{"formula": "Ba2GeN2", "sg": "No. 135", "xc": "r²SCAN", "ΔEf [eV/atom]": -0.7}
{"formula": "I2Nb40Rb2Sb11Se4", "sg": "No. 44", "xc": "r2SCAN+rVV10", "volume [Å3/atom]": 21}
{"formula": "LaP2Pt6Sr", "sg": "No. 99", "xc": "r²SCAN", "K0 [GPa]": 156}
{"formula": "La3N9Ti2Zr4", "sg": "No. 12", "xc": "GGA-PBEsol", "ρ_calc [g/cm^3]": 7.26, "E_hull (compound itself excluded from the hull) [meV per atom]": 62, "N(EF) [per eV per atom]": 0.32}